DFT results

Ga1 In1 La4 Rh4 [#12] by r2SCAN (remark: doubtful: the cell and its end members may not have kept one structure) -> mixing energy relative to La2Rh2Ga and La2Rh2In in the Cmce structure -1.276 meV atom⁻¹